Computed values

ScAl3Se6 (space group P622) by a learned potential, at 300 K with vibrations, on a structure that the potential relaxed and DFT didn't -> finite-temperature volume V at 300 K (MLIP, vibrations included) 32.65 Å³/atom